Calculated properties

When a neutral vacancy on the H sublattice (4-fold site) in cotunnite-type CaH2 (#62) (Ca-rich environment, 24 atoms per supercell) is calculated with PBEsol (remark: doubtful), the formation energy E_f is 0.4 eV.